Simulation summary

When Al2BGa2Sb5 in R3m is calculated with GGA-PBEsol, the frequency of the lowest Γ-point optical mode (negative values denote imaginary frequencies) is 32.74 cm^-1.
When strontium disilicide in P6_3mc is calculated with GGA-PBEsol, the frequency of the lowest Γ-point optical mode (negative values denote imaginary frequencies) is 80.25 cm^-1, the phonon-limited basal-plane resistivity at 300 K is 26.15 μΩ cm, the 300 K lattice-scattering resistivity along c is 28.28 μΩ cm, the λ is 0.136 and the conduction-electron mean free path at 300 K is 21.36 nm.
We ran MACE-MPA-0 (machine-learned potential) on the Ta-Pd compound Ta3Pd in Pm-3n and found that its frequency of the lowest Γ-point optical mode (negative values denote imaginary frequencies) is 79.25 cm^-1.
When germanium tetrafluoride in I-43m (at 1 GPa) is calculated with vdW-DF3-opt1, the frequency of the lowest Γ-point optical mode (negative values denote imaginary frequencies) is 158.6 cm^-1.
When ordered Rb0.5K0.5Se0.5S0.5 in P3m1 is calculated with PET-MAD-S 1.6 (machine-learned potential), the frequency of the lowest Γ-point optical mode (negative values denote imaginary frequencies) is 83.60 cm^-1, the average lattice thermal conductivity at 300 K is 1.101 W/m·K, the κ_lat ⊥ c at 300 K is 1.200 W/m·K, the c-axis component of the lattice thermal conductivity tensor at 300 K is 0.902 W/m·K and the mean κ_lat of the monoisotopic crystal at T = 300 K is 1.110 W/m·K.
When AlAsPTl in R3m is calculated with LDA, the frequency of the lowest Γ-point optical mode (negative values denote imaginary frequencies) is 49.36 cm^-1.
We ran PET-OMAD-S (machine-learned potential) on the Pd-Cu-In-Sn compound Pd2Cu2InSn in I4mm ((110) plane strained biaxially by +1.6%, remaining dimensions unchanged) and found that its frequency of the lowest Γ-point optical mode (negative values denote imaginary frequencies) is 69.29 cm^-1.
When EuAgTeF in P4/nmm is calculated with HSE06, the frequency of the lowest Γ-point optical mode (negative values denote imaginary frequencies) is 49.34 cm^-1.
We ran r²SCAN on AsIn4P2Te in Cmmm and found that its frequency of the lowest Γ-point optical mode (negative values denote imaginary frequencies) is -29.81 cm^-1.
We ran PET-OMAD-S (machine-learned potential) on CaLuS2 (calcium lutetium sulfide) in P6_3/mmc and found that its frequency of the lowest Γ-point optical mode (negative values denote imaginary frequencies) is 50.55 cm^-1.
When Co2Al2Si in P-3m1 (+2% uniaxial strain along [0001], other dimensions held) is calculated with MACE-MPA-0 (machine-learned potential), the frequency of the lowest Γ-point optical mode (negative values denote imaginary frequencies) is 187.3 cm^-1.
We ran GGA-PBEsol on LiGaSnS4 (lithium gallium tin sulfide) in I-4 and found that its frequency of the lowest Γ-point optical mode (negative values denote imaginary frequencies) is 93.78 cm^-1, its mean electronic dielectric constant ε_∞ is 5.632, its directionally averaged long-wavelength refractive index is 2.373 and its signed birefringence (n_ε − n_ω) is 0.105.
When Sr2AlO4 (strontium aluminum oxide) in I4/mmm is calculated with WC, the frequency of the lowest Γ-point optical mode (negative values denote imaginary frequencies) is 129.7 cm^-1.
When La2AlSi2 (lanthanum aluminum silicide) in Immm is calculated with HSE06, the frequency of the lowest Γ-point optical mode (negative values denote imaginary frequencies) is 115.7 cm^-1.
When copper aluminum ditelluride in R3m (ε_[1-100] = +3%, uniaxial) is calculated with r²SCAN, the frequency of the lowest Γ-point optical mode (negative values denote imaginary frequencies) is 42.25 cm^-1.
When Br4O4Sc3V in Fmm2 is calculated with CHGNet 0.3.0+D3(BJ) (machine-learned potential), the frequency of the lowest Γ-point optical mode (negative values denote imaginary frequencies) is 33.17 cm^-1.
When the Ag-Hg compound Ag4Hg in Immm is calculated with r²SCAN, the frequency of the lowest Γ-point optical mode (negative values denote imaginary frequencies) is 43.78 cm^-1.
When NaLiSeO4 in I-4 is calculated with GGA-PBEsol, the frequency of the lowest Γ-point optical mode (negative values denote imaginary frequencies) is 116.3 cm^-1, the mean electronic dielectric constant ε_∞ is 2.367, the average lattice thermal conductivity at 300 K is 1.430 W/m·K, the κ_lat ⊥ c at 300 K is 1.591 W/m·K, the c-axis component of the lattice thermal conductivity tensor at 300 K is 1.107 W/m·K and the mean κ_lat of the monoisotopic crystal at T = 300 K is 1.433 W/m·K.
We ran HSE06 on La2InSn in P4/mmm (on the lattice of La2InGa) and found that its frequency of the lowest Γ-point optical mode (negative values denote imaginary frequencies) is 58.95 cm^-1.
We ran GGA-PBEsol on RbNiH (rubidium nickel hydride) in Cmcm and found that its frequency of the lowest Γ-point optical mode (negative values denote imaginary frequencies) is 39.79 cm^-1.
We ran GGA-PBEsol on indium monosulfide in Pnnm (ε_biax = +0.5% in the (100) plane) and found that its frequency of the lowest Γ-point optical mode (negative values denote imaginary frequencies) is 41.16 cm^-1, its mean electronic dielectric constant ε_∞ is 10.67 and its directionally averaged long-wavelength refractive index is 3.267.
When Nb2VC3 (niobium vanadium carbide) in P4/mmm is calculated with GGA-PBEsol, the frequency of the lowest Γ-point optical mode (negative values denote imaginary frequencies) is 110.0 cm^-1.
We ran WC on the Zn-Sn compound Zn2Sn in Fm-3m and found that its frequency of the lowest Γ-point optical mode (negative values denote imaginary frequencies) is 114.7 cm^-1.
We ran MACE-MPA-0 (machine-learned potential) on ordered LiTlS0.5Te1.5 in C2 (ε_biax = +1% in the (001) plane) and found that its frequency of the lowest Γ-point optical mode (negative values denote imaginary frequencies) is 34.34 cm^-1.
We ran r²SCAN on CaIrSi3 in I4mm and found that its frequency of the lowest Γ-point optical mode (negative values denote imaginary frequencies) is 143.5 cm^-1.
We ran SevenNet-0+D3(BJ) (machine-learned potential) on copper metasilicate in Pmma (ε_biax = -1% in the (001) plane) (remark: not the ground state) and found that its frequency of the lowest Γ-point optical mode (negative values denote imaginary frequencies) is 57.96 cm^-1.
We ran LDA on Al3BN4 in P-43m (at 6 GPa) and found that its frequency of the lowest Γ-point optical mode (negative values denote imaginary frequencies) is 338.5 cm^-1, its mean electronic dielectric constant ε_∞ is 4.749, its directionally averaged long-wavelength refractive index is 2.179 and its signed birefringence (n_ε − n_ω) is 0.000.
We ran GGA-PBEsol on ordered CuGa0.5Al0.5Se2 in I-4 ([110]–[001] shear strain: +5.4%) and found that its frequency of the lowest Γ-point optical mode (negative values denote imaginary frequencies) is 61.91 cm^-1.
We ran HSE06 on CuGa3As2Se2 in P-4m2 (at 4.5 GPa) and found that its frequency of the lowest Γ-point optical mode (negative values denote imaginary frequencies) is 55.00 cm^-1.
When FeCr2SnO6 (iron chromium tin oxide) in R3 is calculated with r²SCAN, the frequency of the lowest Γ-point optical mode (negative values denote imaginary frequencies) is -475.7 cm^-1.
When the Cr-Co-Al compound CrCo2Al in Fm-3m ((001) plane strained biaxially by +2%, remaining dimensions unchanged) is calculated with HSE06 (remark: doubtful), the frequency of the lowest Γ-point optical mode (negative values denote imaginary frequencies) is -327.5 cm^-1.
We ran GGA-PBEsol on ordered MgGe0.5Si0.5P2 in I-4 and found that its frequency of the lowest Γ-point optical mode (negative values denote imaginary frequencies) is 107.4 cm^-1.